PBEsol gives L12 ScPd3 a calculated band gap of 0.00 eV.